Simulation summary

- MoSi2(110) surface step SiClF3(a) → SiClF2(a) + F(a) (tetragonal phase, Mo/Si-terminated): harmonic transition-state theory on r2SCAN+rVV10//rev-vdW-DF2 (remark: the same calculation in rev-vdW-DF2 missed its lab check on barriers; DFT didn't follow the whole path) log10 k_fwd (s⁻¹) at 200 °C 5.7, log10 k_fwd (s⁻¹) at 300 °C 6.8, log10 k_fwd (s⁻¹) at 400 °C 7.7, log10 k_b (s⁻¹ per site, unit coverages) at 300 °C 2.8, common logarithm of the reaction probability per molecule striking the surface from the gas at 300 °C -4.7
- surface reaction CH3CH2OH(ads) + O(ads) → CH3CH2O(ads) + OH(ads) on Ru(0001) bearing 9.8 preadsorbed O per nm², supercell area of 1.02 nm²: harmonic transition-state theory on optB88-vdW//rev-vdW-DF2 (remark: the same calculation in rev-vdW-DF2 missed its lab check on clean surfaces' barriers; a lower minimum lies just before the saddle) log10(k_f/s⁻¹) at 200 °C, per site at unit coverages 10.4, log10(k_f/s⁻¹) at 300 °C, per site at unit coverages 10.8, log10(k_f/s⁻¹) at 400 °C, per site at unit coverages 11.1
- the reaction PF3* → PF2* + F* on Al-terminated NiAl(100): harmonic transition-state theory on optB88-vdW//rev-vdW-DF2 (remark: the same calculation in rev-vdW-DF2 missed its lab check on barriers; further bonds break past the saddle) log10 k_fwd (s⁻¹) at 200 °C 12.6, log10 k_fwd (s⁻¹) at 300 °C 12.7, log10 k_fwd (s⁻¹) at 400 °C 12.8, common logarithm of the reaction probability per molecule striking the surface from the gas at 300 °C 0.0
- Langmuir–Hinshelwood step cyclo[C(CHCHO)CHCHCHCH](a) + O(a) → cyclo[C(CHCO)CHCHCHCH](a) + OH(a) over Rh(100): harmonic transition-state theory on rev-vdW-DF2 (remark: this method missed its lab check on barriers) log10(k_f/s⁻¹) at 200 °C, per site at unit coverages 2.2, log10(k_f/s⁻¹) at 300 °C, per site at unit coverages 4.0, log10(k_f/s⁻¹) at 400 °C, per site at unit coverages 5.2, log10 k_b (s⁻¹ per site, unit coverages) at 300 °C 3.4
- the reaction TiBr4* → TiBr3* + Br* on Al-terminated Al3Ti(110) precovered with 7.1 CH3 per nm², 1.4 nm² cell: harmonic transition-state theory on optB88-vdW//rev-vdW-DF2 (remark: the same calculation in rev-vdW-DF2 missed its lab check on clean surfaces' barriers; an adsorbed state may be short-lived; the layer has a lower arrangement that the search missed; the search may have missed a lower arrangement of the layer; the layer is metastable; getting through the layer probably has a higher barrier; may be too fast, as any rise to the separated fragments isn't counted) log10 k_fwd (s⁻¹) at 200 °C -3.8, log10 k_fwd (s⁻¹) at 300 °C -1.1, log10 k_fwd (s⁻¹) at 400 °C 0.8
- reaction Si2H6* → 2 SiH3* on Ru/Si-terminated CsCl-type RuSi(110) precovered with 3.1 PF3 per nm², supercell area of 0.97 nm²: harmonic transition-state theory on rev-vdW-DF2 (remark: this method missed its lab check on clean surfaces' barriers; an adsorbate has partly split; it may split as it lands; the barrier may be too low, as DFT didn't follow the whole path) log10 k_fwd (s⁻¹) at 200 °C 2.5, log10 k_fwd (s⁻¹) at 300 °C 4.2, log10 k_fwd (s⁻¹) at 400 °C 5.5
- fragmentation Ta(HCl)NCl4(a) → TaNCl4(a) + HCl(a) on (10-11)-oriented ε-TaN with nitrogen termination: harmonic transition-state theory on optB88-vdW//rev-vdW-DF2 (remark: the same calculation in rev-vdW-DF2 missed its lab check on barriers; no saddle, as the path falls straight to the products; a reactant or product has no intact minimum; further bonds break past the saddle) log10 k_fwd (s⁻¹) at 200 °C 11.2, log10 k_fwd (s⁻¹) at 300 °C 11.5, log10 k_fwd (s⁻¹) at 400 °C 11.8
- reaction MoCp(CO)2(NO)* → MoCp(CO)(NO)* + CO* on Mo(321) precovered with 6.6 CO per nm², supercell area of 1.67 nm²: harmonic transition-state theory on RPBE//rev-vdW-DF2 (remark: the saddle has no imaginary mode on a rigid slab; may be too fast, as any rise to the separated fragments isn't counted) log10 k_fwd (s⁻¹) at 200 °C 11.4, log10 k_fwd (s⁻¹) at 300 °C 11.7, log10 k_fwd (s⁻¹) at 400 °C 11.9, log₁₀ of the reaction probability per gas-surface collision at 300 °C, without blocking by the layer 0.0
- elementary step cyclo[CH(O)CH2CH2CHCHCH2CH2CH]* → 1,5-COD* + O* over Ir(100), cod: 1,5-cyclooctadiene: harmonic transition-state theory on optB88-vdW//rev-vdW-DF2 (remark: the same calculation in rev-vdW-DF2 missed its lab check on barriers) log10 k_fwd (s⁻¹) at 200 °C 6.9, log10 k_fwd (s⁻¹) at 300 °C 8.0, log10 k_fwd (s⁻¹) at 400 °C 8.8, log10 k_b (s⁻¹ per site, unit coverages) at 300 °C 1.8
- surface reaction H2O* + I* → HI* + OH* on an Al/Cu-terminated η2-CuAl(001) slab in the b < c < a axis setting: harmonic transition-state theory on optB88-vdW//rev-vdW-DF2 (remark: the same calculation in rev-vdW-DF2 missed its lab check on barriers; a lower minimum lies just before the saddle) log10(k_f/s⁻¹) at 200 °C, per site at unit coverages 4.7, log10(k_f/s⁻¹) at 300 °C, per site at unit coverages 6.3, log10(k_f/s⁻¹) at 400 °C, per site at unit coverages 7.5
- AlH(CH3)2F* + RuF4* → Ru(CH3)F4* + AlH(CH3)F* on RuAl(110) (Al/Ru termination): harmonic transition-state theory on optB88-vdW//rev-vdW-DF2 (remark: the same calculation in rev-vdW-DF2 missed its lab check on barriers; only an estimate, as no saddle converged) log10(k_f/s⁻¹) at 200 °C, per site at unit coverages 2.0, log10(k_f/s⁻¹) at 300 °C, per site at unit coverages 3.9, log10(k_f/s⁻¹) at 400 °C, per site at unit coverages 5.2, log10 k_b (s⁻¹ per site, unit coverages) at 300 °C -0.6
- CH3CHCH3* → CH3CHCH2* + H* on Si/Ti-terminated Ti5Si3(0001): harmonic transition-state theory on optB88-vdW//rev-vdW-DF2 (remark: the same calculation in rev-vdW-DF2 missed its lab check on barriers; the program warned about an electronic state; the barrier may be too low, as DFT didn't follow the whole path) log10 k_fwd (s⁻¹) at 200 °C 5.1, log10 k_fwd (s⁻¹) at 300 °C 6.4, log10 k_fwd (s⁻¹) at 400 °C 7.4, log10 k_b (s⁻¹ per site, unit coverages) at 300 °C -2.2
- reaction Al(Me-amd)* → Al* + Me-amd* on Al/Cu-terminated θ-CuAl2(101), Me-amd: N,N'-dimethylacetamidinate: harmonic transition-state theory on rev-vdW-DF2 (remark: this method missed its lab check on barriers) log10 k_fwd (s⁻¹) at 200 °C 6.6, log10 k_fwd (s⁻¹) at 300 °C 7.5, log10 k_fwd (s⁻¹) at 400 °C 8.2, log10 k_b (s⁻¹ per site, unit coverages) at 300 °C 9.2
- SiHBr3* → SiBr3* + H* on Si-terminated ZrSi2(021) (c < a < b): harmonic transition-state theory on RPBE//rev-vdW-DF2 (remark: the reactant is unbound in this method, so this means little) log10 k_fwd (s⁻¹) at 200 °C 10.3, log10 k_fwd (s⁻¹) at 300 °C 10.7, log10 k_fwd (s⁻¹) at 400 °C 10.9
- the reaction CH3NC(CH3)N* → CH3CNCH3* + N* on Ni/Si-terminated NiSi(010) (axes b < a < c): harmonic transition-state theory on optB88-vdW//rev-vdW-DF2 (remark: the same calculation in rev-vdW-DF2 missed its lab check on barriers) log10 k_fwd (s⁻¹) at 200 °C 2.4, log10 k_fwd (s⁻¹) at 300 °C 4.1, log10 k_fwd (s⁻¹) at 400 °C 5.4, log10 k_b (s⁻¹ per site, unit coverages) at 300 °C -0.6
- reaction PtCl2(CO)2* → PtCl2(CO)* + CO* on Si-terminated PtSi(011) (axes b < a < c) precovered with 15.8 Si per nm², supercell area of 1.58 nm²: harmonic transition-state theory on rev-vdW-DF2 (remark: this method missed its lab check on clean surfaces' barriers; the surface itself rearranges; an adsorbed state may be short-lived; the search may have missed a lower arrangement of the layer; only an estimate, as no saddle converged; may be too fast, as any rise to the separated fragments isn't counted) log10 k_fwd (s⁻¹) at 200 °C 9.5, log10 k_fwd (s⁻¹) at 300 °C 10.4, log10 k_fwd (s⁻¹) at 400 °C 11.1
- CH2CC* → CHCC* + H* on Hf/N-terminated HfN(100): harmonic transition-state theory on rev-vdW-DF2 (remark: this method missed its lab check on barriers) log10 k_fwd (s⁻¹) at 200 °C 0.8, log10 k_fwd (s⁻¹) at 300 °C 3.0, log10 k_fwd (s⁻¹) at 400 °C 4.5, log10 k_b (s⁻¹ per site, unit coverages) at 300 °C 5.4
- the reaction Mo(NH2)(PF3)4* → Mo(NH2)(PF3)3* + PF3* on Mo/N-terminated β-Mo2N(001): harmonic transition-state theory on RPBE//rev-vdW-DF2 (remark: only an estimate, as no saddle converged) log10 k_fwd (s⁻¹) at 200 °C 13.0, log10 k_fwd (s⁻¹) at 300 °C 13.1, log10 k_fwd (s⁻¹) at 400 °C 13.1, log10 k_b (s⁻¹ per site, unit coverages) at 300 °C 1.3